Relaxed structures from a DFT study of CH adsorbed on Al-terminated D023-ZrAl3(110)

They can include metastable forms and reference structures, such as a clean host or a free molecule. Learned potentials proposed many of the starting structures, and made any amorphous part.

A slab (Al66CHZr18), relaxed in rev-vdW-DF2 with the first 48 atoms held:
86
Lattice="12.1265 0 0 -0.2084 12.1247 0 0 0 22.5" pbc="T T F"
Al 6.063 0 6
Al 0.993 1.01 6
Al 8.05 2.021 6
Al 2.979 3.031 6
Al 10.036 4.042 6
Al 4.966 5.052 6
Al -0.104 6.062 6
Al 6.952 7.073 6
Al 1.882 8.083 6
Al 8.938 9.094 6
Al 3.869 10.104 6
Al 10.925 11.114 6
Al 3.529 0.505 7.417
Zr 10.662 1.439 7.417
Zr 5.437 2.602 7.417
Al 0.444 3.537 7.417
Al 7.502 4.546 7.417
Zr 2.508 5.481 7.417
Zr 9.41 6.644 7.417
Al 4.416 7.579 7.417
Al 11.474 8.588 7.417
Zr 6.481 9.523 7.417
Zr 1.256 10.685 7.417
Al 8.389 11.62 7.417
Al 6.063 0 8.834
Al 0.993 1.01 8.834
Al 8.05 2.021 8.834
Al 2.979 3.031 8.834
Al 10.036 4.042 8.834
Al 4.966 5.052 8.834
Al -0.104 6.062 8.834
Al 6.952 7.073 8.834
Al 1.882 8.083 8.834
Al 8.938 9.094 8.834
Al 3.869 10.104 8.834
Al 10.925 11.114 8.834
Zr 3.451 0.581 10.25
Al 10.584 1.516 10.25
Al 5.515 2.525 10.25
Zr 0.522 3.46 10.25
Zr 7.423 4.623 10.25
Al 2.43 5.558 10.25
Al 9.488 6.567 10.25
Zr 4.495 7.502 10.25
Zr 11.396 8.665 10.25
Al 6.403 9.599 10.25
Al 1.334 10.608 10.25
Zr 8.467 11.543 10.25
Al 6.052 0.026 11.597
Al 8.023 2.031 11.597
Al 10.036 4.041 11.582
Al -0.079 6.051 11.597
Al 1.893 8.058 11.597
Al 3.869 10.104 11.582
Al 0.99 1.008 11.728
Al 2.953 3.004 11.73
Al 4.993 5.08 11.731
Al 6.955 7.076 11.728
Al 8.955 9.11 11.711
Al 10.908 11.098 11.711
Zr 10.602 1.442 13.03
Zr 9.469 6.642 13.03
Zr 6.477 9.582 13.03
Zr 1.259 10.626 13.029
Zr 5.344 2.693 13.219
Zr 2.598 5.392 13.216
Al 3.453 0.495 13.317
Al 0.434 3.463 13.318
Al 7.509 4.623 13.317
Al 4.491 7.59 13.318
Al 11.435 8.626 13.42
Al 8.426 11.584 13.418
Al 6.038 0.034 14.258
Al 8.015 2.045 14.258
Al 10.035 4.042 14.256
Al -0.071 6.039 14.259
Al 1.906 8.05 14.259
Al 3.868 10.105 14.256
Al 0.89 0.906 14.536
Al 2.695 2.744 14.533
Al 5.248 5.342 14.535
Al 7.055 7.178 14.536
Al 8.965 9.121 14.524
Al 10.898 11.088 14.524
C 3.972 4.042 15.048
H 3.967 4.048 16.156

A slab (Al66CHZr18), relaxed in rev-vdW-DF2 with the first 48 atoms held:
86
Lattice="12.1265 0 0 -0.2084 12.1247 0 0 0 22.5" pbc="T T F"
Al 6.063 0 6
Al 0.993 1.01 6
Al 8.05 2.021 6
Al 2.979 3.031 6
Al 10.036 4.042 6
Al 4.966 5.052 6
Al -0.104 6.062 6
Al 6.952 7.073 6
Al 1.882 8.083 6
Al 8.938 9.094 6
Al 3.869 10.104 6
Al 10.925 11.114 6
Al 3.529 0.505 7.417
Zr 10.662 1.439 7.417
Zr 5.437 2.602 7.417
Al 0.444 3.537 7.417
Al 7.502 4.546 7.417
Zr 2.508 5.481 7.417
Zr 9.41 6.644 7.417
Al 4.416 7.579 7.417
Al 11.474 8.588 7.417
Zr 6.481 9.523 7.417
Zr 1.256 10.685 7.417
Al 8.389 11.62 7.417
Al 6.063 0 8.834
Al 0.993 1.01 8.834
Al 8.05 2.021 8.834
Al 2.979 3.031 8.834
Al 10.036 4.042 8.834
Al 4.966 5.052 8.834
Al -0.104 6.062 8.834
Al 6.952 7.073 8.834
Al 1.882 8.083 8.834
Al 8.938 9.094 8.834
Al 3.869 10.104 8.834
Al 10.925 11.114 8.834
Zr 3.451 0.581 10.25
Al 10.584 1.516 10.25
Al 5.515 2.525 10.25
Zr 0.522 3.46 10.25
Zr 7.423 4.623 10.25
Al 2.43 5.558 10.25
Al 9.488 6.567 10.25
Zr 4.495 7.502 10.25
Zr 11.396 8.665 10.25
Al 6.403 9.599 10.25
Al 1.334 10.608 10.25
Zr 8.467 11.543 10.25
Al -0.096 6.071 11.579
Al 1.884 8.091 11.582
Al 3.861 10.102 11.582
Al 5.847 12.116 11.579
Al 0.994 1.032 11.718
Al 8.05 2.015 11.653
Al 2.961 3.018 11.721
Al 10.042 4.041 11.653
Al 4.986 5.064 11.714
Al 6.941 7.053 11.714
Al 8.952 9.112 11.721
Al 10.904 11.113 11.718
Zr 5.44 2.59 13.043
Zr 2.522 5.506 13.037
Zr 9.422 6.641 13.043
Zr 6.457 9.509 13.037
Zr 1.248 10.693 13.052
Zr 10.604 1.497 13.169
Al 3.452 0.575 13.396
Al 0.52 3.522 13.354
Al 7.445 4.602 13.354
Al 4.482 7.514 13.423
Al 11.403 8.663 13.396
Al 8.406 11.544 13.354
Al -0.058 6.097 14.228
Al 1.883 8.098 14.236
Al 3.854 10.103 14.236
Al 5.821 12.078 14.228
Al 7.864 1.983 14.418
Al 10.07 4.228 14.418
Al 1.009 1.059 14.53
Al 2.972 3.034 14.53
Al 4.995 5.054 14.544
Al 6.95 7.044 14.544
Al 8.936 9.101 14.53
Al 10.877 11.098 14.53
C 9.626 2.458 15.07
H 9.931 2.159 16.083

A slab (Al66CHZr18), relaxed in rev-vdW-DF2 with the first 48 atoms held:
86
Lattice="12.1265 0 0 -0.2084 12.1247 0 0 0 22.5" pbc="T T F"
Al 6.063 0 6
Al 0.993 1.01 6
Al 8.05 2.021 6
Al 2.979 3.031 6
Al 10.036 4.042 6
Al 4.966 5.052 6
Al -0.104 6.062 6
Al 6.952 7.073 6
Al 1.882 8.083 6
Al 8.938 9.094 6
Al 3.869 10.104 6
Al 10.925 11.114 6
Al 3.529 0.505 7.417
Zr 10.662 1.439 7.417
Zr 5.437 2.602 7.417
Al 0.444 3.537 7.417
Al 7.502 4.546 7.417
Zr 2.508 5.481 7.417
Zr 9.41 6.644 7.417
Al 4.416 7.579 7.417
Al 11.474 8.588 7.417
Zr 6.481 9.523 7.417
Zr 1.256 10.685 7.417
Al 8.389 11.62 7.417
Al 6.063 0 8.834
Al 0.993 1.01 8.834
Al 8.05 2.021 8.834
Al 2.979 3.031 8.834
Al 10.036 4.042 8.834
Al 4.966 5.052 8.834
Al -0.104 6.062 8.834
Al 6.952 7.073 8.834
Al 1.882 8.083 8.834
Al 8.938 9.094 8.834
Al 3.869 10.104 8.834
Al 10.925 11.114 8.834
Zr 3.451 0.581 10.25
Al 10.584 1.516 10.25
Al 5.515 2.525 10.25
Zr 0.522 3.46 10.25
Zr 7.423 4.623 10.25
Al 2.43 5.558 10.25
Al 9.488 6.567 10.25
Zr 4.495 7.502 10.25
Zr 11.396 8.665 10.25
Al 6.403 9.599 10.25
Al 1.334 10.608 10.25
Zr 8.467 11.543 10.25
Al 6.078 0.013 11.598
Al 8.061 2.023 11.571
Al 10.049 4.04 11.582
Al -0.094 6.066 11.587
Al 1.883 8.073 11.592
Al 3.856 10.114 11.581
Al 0.992 1.007 11.707
Al 2.961 3.01 11.715
Al 4.987 5.06 11.715
Al 6.931 7.067 11.73
Al 8.934 9.1 11.725
Al 10.894 11.089 11.715
Zr 10.655 1.435 13.036
Zr 9.43 6.62 13.046
Zr 1.216 10.619 13.042
Zr 5.444 2.563 13.101
Zr 2.53 5.433 13.094
Zr 6.428 9.572 13.081
Al 3.395 0.41 13.186
Al 0.51 3.424 13.388
Al 7.439 4.628 13.431
Al 4.474 7.509 13.37
Al 11.388 8.623 13.423
Al 8.456 11.567 13.429
Al 8.116 2.031 14.214
Al 10.041 4.033 14.232
Al -0.098 6.02 14.245
Al 1.853 8.023 14.245
Al 6.076 0.044 14.314
Al 3.816 9.999 14.254
Al 0.969 0.97 14.529
Al 4.98 5.122 14.542
Al 6.952 7.093 14.54
Al 8.919 9.089 14.55
Al 10.906 11.089 14.545
Al 3.017 2.927 14.634
C 4.447 1.363 14.68
H 4.147 0.927 15.648

A slab (Al66CHZr18), relaxed in rev-vdW-DF2 with the first 48 atoms held:
86
Lattice="12.1265 0 0 -0.2084 12.1247 0 0 0 22.5" pbc="T T F"
Al 6.063 0 6
Al 0.993 1.01 6
Al 8.05 2.021 6
Al 2.979 3.031 6
Al 10.036 4.042 6
Al 4.966 5.052 6
Al -0.104 6.062 6
Al 6.952 7.073 6
Al 1.882 8.083 6
Al 8.938 9.094 6
Al 3.869 10.104 6
Al 10.925 11.114 6
Al 3.529 0.505 7.417
Zr 10.662 1.439 7.417
Zr 5.437 2.602 7.417
Al 0.444 3.537 7.417
Al 7.502 4.546 7.417
Zr 2.508 5.481 7.417
Zr 9.41 6.644 7.417
Al 4.416 7.579 7.417
Al 11.474 8.588 7.417
Zr 6.481 9.523 7.417
Zr 1.256 10.685 7.417
Al 8.389 11.62 7.417
Al 6.063 0 8.834
Al 0.993 1.01 8.834
Al 8.05 2.021 8.834
Al 2.979 3.031 8.834
Al 10.036 4.042 8.834
Al 4.966 5.052 8.834
Al -0.104 6.062 8.834
Al 6.952 7.073 8.834
Al 1.882 8.083 8.834
Al 8.938 9.094 8.834
Al 3.869 10.104 8.834
Al 10.925 11.114 8.834
Zr 3.451 0.581 10.25
Al 10.584 1.516 10.25
Al 5.515 2.525 10.25
Zr 0.522 3.46 10.25
Zr 7.423 4.623 10.25
Al 2.43 5.558 10.25
Al 9.488 6.567 10.25
Zr 4.495 7.502 10.25
Zr 11.396 8.665 10.25
Al 6.403 9.599 10.25
Al 1.334 10.608 10.25
Zr 8.467 11.543 10.25
Al 8.04 2.025 11.585
Al 10.032 4.051 11.585
Al -0.098 6.053 11.581
Al 1.864 8.075 11.57
Al 3.876 10.122 11.57
Al 5.864 12.118 11.581
Al 1.003 1.018 11.72
Al 2.97 3.016 11.715
Al 8.954 9.104 11.715
Al 10.918 11.104 11.72
Al 4.977 5.076 11.771
Al 6.929 7.061 11.771
Zr 5.441 2.58 13.04
Zr 2.477 5.467 13.042
Zr 9.432 6.64 13.04
Zr 6.495 9.555 13.041
Zr 1.283 10.659 13.035
Zr 10.642 1.46 13.055
Al 7.501 4.547 13.245
Al 3.461 0.546 13.409
Al 0.49 3.475 13.39
Al 11.431 8.655 13.41
Al 8.452 11.576 13.39
Al 4.588 7.411 13.75
Al -0.095 6.072 14.226
Al 1.925 8.061 14.215
Al 3.892 10.062 14.215
Al 5.846 12.116 14.225
Al 8.039 2.001 14.257
Al 10.056 4.053 14.257
Al 0.992 1 14.526
Al 2.91 2.986 14.53
Al 8.982 9.164 14.53
Al 10.935 11.116 14.526
Al 5.012 4.756 14.739
Al 7.246 7.034 14.737
C 5.54 6.472 15.42
H 5.097 6.908 16.328
